We ran r²SCAN on CuHfIrSc (F$\bar{4}$3m) and found that its distance between the nearest hafnium and iridium atoms is 2.80 Å and its distance between the nearest scandium and copper atoms is 2.80 Å.
We ran r2SCAN+U on AsK$_3$Ni$_2$O$_6$ (C2/m) and found that its density-of-states mass of conduction electrons is 0.46 m0, its effective conduction band density of states (300 K) is 7.9e+18 cm⁻³, its E(next same-spin CB) − E(lowest CB) is 0.69 eV, its hole mass is 12 m0, its hole DOS mass m$_{dh}$ is 12 m0 and its effective DOS N$_v$ (T = 300 K) is 1.1e+21 cm⁻³.